First-principles data

[r2SCAN+U] Ba3Ni2PdO9 [P63/mmc]: formation energy per atom = -1.82 eV/atom
[HSEsol] Ca₂SnO₄ (dicalcium stannate) [Pbam, No. 55]: formation energy per atom = -2.63 eV/atom
[r²SCAN] NdO₉Ta₃ [Pmc2₁, No. 26]: formation energy per atom = -3.27 eV/atom
[r²SCAN] B₂CsPd₁₅S₂ [C2, No. 5]: formation energy per atom = -0.27 eV/atom
[r²SCAN] Al₂B₂BaO₇ [P2₁/m, No. 11]: formation energy per atom = -3.02 eV/atom
[r2SCAN+U] AgVO4 [P-1]: formation energy per atom = -1.32 eV/atom
[r²SCAN] Al₂C₂Ca [P3̄m1, No. 164]: formation energy per atom = -0.36 eV/atom
[r²SCAN] C₉Ca₂Ta₈ [R3̄m, No. 166]: formation energy per atom = -0.56 eV/atom
[r²SCAN] SrTh2N3 [P-3m1]: formation energy per atom = -1.59 eV/atom
[r²SCAN] Ge₃TiZr₄ [I4/mcm, No. 140]: formation energy per atom = -0.83 eV/atom
[r2SCAN+U+rVV10] CuLiO₂ [C2/m, No. 12]: formation energy per atom = -1.24 eV/atom
[r²SCAN] BPd₃₉Sc₇SiSn₈ [Imm2, No. 44]: formation energy per atom = -0.64 eV/atom
[r²SCAN] AsHf₃S₃ [P6₃/m, No. 176]: formation energy per atom = -1.51 eV/atom
[r2SCAN+rVV10] antiperovskite CLa₃Pb: formation energy per atom = -0.58 eV/atom
[r2SCAN+rVV10] Sn₂Te₄Zr [Pbam, No. 55]: formation energy per atom = -0.56 eV/atom
[HSE] Ir₈K₁₅O₃₀Sc₇ [C2/m, No. 12]: formation energy per atom = -1.85 eV/atom
[r²SCAN] Al₃GaO₆ [Ia3̄, No. 206]: formation energy per atom = -2.95 eV/atom
[r²SCAN] B₁₂Ti₇Tl₂ [P6̄m2, No. 187]: formation energy per atom = -0.92 eV/atom
[r2SCAN+rVV10] Sr2CaMoO6 [P21/c]: formation energy per atom = -3.00 eV/atom
[r²SCAN] Li2CaMgAl2N4 [P21/c]: formation energy per atom = -1.14 eV/atom
[r2SCAN+rVV10] Br₃ErTb [Pbam, No. 55]: formation energy per atom = -1.72 eV/atom
[r²SCAN] CdMgO₂ [Pna2₁, No. 33]: formation energy per atom = -2.04 eV/atom
[r²SCAN] B₂LaO₁₀ScSi₂ [Pc, No. 7]: formation energy per atom = -3.16 eV/atom
[r²SCAN] Pt5Zn2 [Ibam]: formation energy per atom = -0.28 eV/atom